Computed values

1. P on N's site beside a vacancy of N in free-standing monolayer h-BN: r2SCAN+rVV10 (remark: such values missed their lab check) transition level above valence band (+1/0) 1.17 eV, transition level relative to the vacuum level (+1/0) -4.88 eV, transition level above valence band (0/-1) 3.48 eV, transition level relative to the vacuum level (0/-1) -2.56 eV
2. amorphous InGa3Zn2O8 with an amorphous HfO2 overlayer, O atom (bonded to 1 Sn at 1.92 Å, 1 Ga at 1.92 Å and 1 In at 2.07 Å; bonded to the added Sn; 2.3 Å into the amorphous InGa3Zn2O8 from the interface) at Sn on Ga's site with added H (charge +2; 2.3 Å into the amorphous InGa3Zn2O8 from the interface) in a stack: hybrid DFT (HSE06) (remark: one small model of the interface; includes a wider rearrangement of the stack; atoms move off their sites) intrinsic-atomic-orbital (IAO) charge of O (ground state) -0.82 e
3. fluorine-doped cubic SrTiO3 (space group Pm-3m), 1.23% O-site substitution, 6.2×10²⁰ cm⁻³, periodically doped with neutral impurities, r2SCAN cell parameters from before doping, excluding SOC: DFT (r2SCAN) (remark: the same calculation in HSE06 missed its lab check; forms that distort the whole host were lower) calculated change in the band gap on doping (between the host-like band edges) 0.079 eV
4. the reaction Ru(C2H5)Cp(CO)2* → Ru(C2H5)(CO)2* + (Cp)* on Ru(0001) precovered with 10.1 O per nm², 1.59 nm² cell: rev-vdW-DF2 (remark: this method missed its lab check on clean surfaces' barriers; a lower path may have been missed; DFT didn't follow the whole path) activation barrier from the adsorbed reactant 1.75 eV, energy of the transition state relative to the gas-phase reactant 0.52 eV
5. Pb2ZrTiO6 (space group R3m, #160), germanium incorporated on the titanium sublattice: DFT (r2SCAN) (remark: this charge state isn't settled) distance from the Ge atom to its nearest neighbour, O (charge +2) 1.87 Å, displacement of the Ge atom from the lattice site (charge +2) 0.17 Å
6. 6-atom rhenium nucleus on the clean monoclinic HfO2(-111) surface, most stable configuration found, no reaction with the surface: DFT (PBEsol) (remark: the same calculation in r2SCAN+rVV10 missed its lab check; rests on an intact structure that is metastable against reacting with the surface; a cluster changed between flat and heaped in this method; the flat form isn't level) binding energy per atom against isolated adatoms (positive if bound) 3.30 eV, energy to detach one atom as an isolated adatom 3.72 eV, energy to split into adsorbed clusters of 4 and 2 atoms 5.23 eV, energy to split into adsorbed clusters of 3 and 3 atoms 5.38 eV
7. a shorted capacitor of polar (Pca21) ZrO2 (001) between Ti-ended TiN(111) electrodes, 8 cation planes thick, rock-salt TiN strained to fit the film, abrupt single-domain model, polarization counted from cubic fluorite, polarized from bottom to top, with one O moved from the film's outermost layer into the electrode at the top interface, one per 80 Å², neutral cell, planes counted from the interface that the polarization points away from: r2SCAN+rVV10 (remark: not checked against measurements; an electrode reconstructed; the defect may be spread over several sites) defect-induced band shift relative to the Fermi level in cation plane 7 0.29 eV, defect-induced band shift relative to the Fermi level in cation plane 8 0.19 eV
8. TiN (space group Fm-3m, #225), periodically ordered alloy containing 1 Cr_Ti per 8 Ti lattice sites, neutral Ti7CrN8 cell of symmetry Fm-3m, in tension along [100], other stresses relaxed: DFT (r2SCAN) (remark: the structure may change to another form before the highest stress; the magnetic moment jumps along the path) volume change (at 7.5% tensile strain) 4.9 %, volume change (at 10% tensile strain) 6.5 %, volume change (at 12.5% tensile strain) 8.2 %, volume change (at 15% tensile strain) 9.9 %, volume change (at 17.5% tensile strain) 11.7 %, volume change (at 20% tensile strain) 13.5 %
9. a-In-Zn-O (cation ratio In:Zn = 1:2), O atom (of a hydroxyl; neighbours Zn at 1.96 Å (which has 5 O), Zn at 2.02 Å (4 O), Zn at 2.03 Å (4 O); H at 0.968 Å; 0.97 Å from the defect) at interstitial H (charge +1; as a hydroxyl; nearest metals Zn at 2.5 Å, Zn at 2.6 Å, Zn at 2.6 Å, Zn at 2.7 Å and Zn at 2.9 Å), 1 eV broadening, energies calibrated against the measured ZnO peak: r2SCAN with a full core hole (remark: such values missed their lab check; a learned potential made the glass) onset of the O K-edge absorption (where the cross-section reaches 0.25 Mb) 533.69 eV, centroid of the O K-edge absorption (over 528 to 548 eV) 539.90 eV, peak energy of the O K-edge absorption (1st of 4 peaks) 536.1 eV, peak energy of the O K-edge absorption (2nd of 4 peaks) 538.6 eV, peak energy of the O K-edge absorption (3rd of 4 peaks) 544.2 eV, peak energy of the O K-edge absorption (4th of 4 peaks) 546.2 eV
10. gaseous P(iPr)3, name: triisopropylphosphine: r2SCAN-D4//ωB97X-D3(BJ) (remark: not checked against measurements) adiabatic ionization energy 6.99 eV
11. Σ9(221)[1-10] STGB in CsCl-type RuAl with Mn substituted for Al, solute coverage of 1.25 nm⁻²: LDA + Landauer transport (remark: the same calculation in r2SCAN missed its lab check on pure metals' clean boundaries; the solute hardly binds there; the solute's site lies off the boundary plane; what a magnetic solute adds depends strongly on the functional; may not be converged) specific resistance of one spin channel alone (spin up) 1.90 fΩ m², specific resistance of one spin channel alone (spin down) 1.76 fΩ m²
12. reactant complex of the gas-phase abstraction NbH3Cp2 + NH2 → NbH2Cp2 + NH3, spin multiplicity 2: r2SCAN-D4//ωB97X-D3(BJ) (remark: not checked against measurements) enthalpy at 298 K relative to the separated reactants -13.4 kJ/mol